{"formula": "Cu8Li5Zn", "sg": "#12", "xc": "r²SCAN", "average bond length from Zn to its 12 closest atoms [angstrom]": 2.577, "average bond length from Li to its 12 closest atoms [angstrom]": 2.580}